Relaxed structures from a DFT study of the gas-phase oxidative addition Ru(tmm)(CO)2 + H2S → RuH(tmm)(SH)(CO)2; tmm: trimethylenemethane

They can include metastable forms and fragments. Learned potentials proposed many of the starting structures.

A free molecule (6 C, 8 H, 2 O, 1 Ru and 1 S atoms, triplet), relaxed in ωB97X-D3(BJ):
18
pbc="F F F"
Ru -0.31 -0.597 -0.706
C 0.6 1.395 -0.58
H -0.048 2.123 -1.077
H 1.66 1.517 -0.819
C 0.28 1.02 0.779
C -1.074 0.727 1.086
H -1.879 1.296 0.617
H -1.313 0.255 2.043
C 1.32 0.714 1.724
H 2.369 0.865 1.461
H 1.074 0.311 2.71
C -1.741 0.203 -1.76
O -2.544 0.649 -2.428
C 1.222 -1.597 -0.099
O 2.121 -2.239 0.177
H 0.468 -0.617 -2.096
S -1.527 -2.547 -0.749
H -0.676 -3.476 -0.283

The reactants' complex (6 C, 8 H, 2 O, 1 Ru and 1 S atoms, singlet), relaxed in ωB97X-D3(BJ):
18
pbc="F F F"
Ru -0.017 -0.297 0.366
C -1.077 1.252 -0.8
H -0.846 2.284 -0.515
H -2.131 1.048 -1.009
C -0.081 0.507 -1.518
C 1.272 0.742 -1.098
H 2.067 0.135 -1.541
H 1.559 1.763 -0.823
C -0.405 -0.891 -1.674
H 0.347 -1.549 -2.12
H -1.442 -1.16 -1.896
C 1.2 -1.691 0.806
O 1.944 -2.537 1.02
C -1.552 -1.097 1.154
O -2.5 -1.577 1.582
S 0.532 1.237 2.106
H -0.376 1.122 3.091
H 1.504 0.708 2.87
